DFT results

[DFT-r2SCAN] Ag3 Ba1 O12 Ta3 Zn1 (space group R-3, rhombohedral): bulk elastic modulus = 180 GPa
[DFT-HSE06] Am1 Cs1 S1 Se2 Zn1 (space group Cmcm, orthorhombic): theoretical electronic band gap = 1.2 eV
[r2SCAN+rVV10] Pt1 Rh1 Te3 (space group P6_3mc, hexagonal): formation energy from the elements = -0.4 eV atom⁻¹
[DFT-r2SCAN] K17 Na12 (space group I-43m, cubic): total magnetic moment per atom = 0.0 μ_B/atom
[DFT-r2SCAN] Li1 Nb2 O5 (space group Cmcm, orthorhombic): bulk elastic modulus = 133 GPa
[DFT-r2SCAN] hafnium germanate (space group I4_1/amd, tetragonal): r2SCAN electronic dielectric constant = 4.00
[DFT-r2SCAN] ZrBe2 (space group I41/amd): bulk elastic modulus = 122 GPa
[DFT-PBEsol] Cs7 Ir6 La1 O21 (space group P6_3/mmc, hexagonal): bulk elastic modulus = 60 GPa
[r2SCAN+rVV10] ZnGaSnAs3 (space group Imm2), (011) surface (remark: may be polar): γ_surf = 0.9 J m-2
[DFT-r2SCAN] Ca1 Ir2 P2 (space group P3_221, trigonal): bulk elastic modulus = 149 GPa
[DFT-HSE06] B4 Mg5 N8 Na2 (space group C222, orthorhombic): theoretical electronic band gap = 3.5 eV
[DFT-r2SCAN] Ir2 O7 Th2 (space group Fd-3m, cubic): bulk elastic modulus = 222 GPa